First-principles data

- the reactant complex of the gas-phase oxidative addition Ni(CO)3 + PH3 → NiH(PH2)(CO)3, singlet: ωB97X-V r_P–H (bond cleaved in the reaction) 1.41 Å, Mayer bond order of the P–H bond broken in the reaction 0.95, Ni-P bond distance (bond that forms during the reaction) 2.21 Å, Mayer bond index of the Ni-P bond that the reaction creates 0.70, Ni-H bond distance (bond that forms during the reaction) 3.17 Å, Mayer bond index of the Ni-H bond that the reaction creates 0.00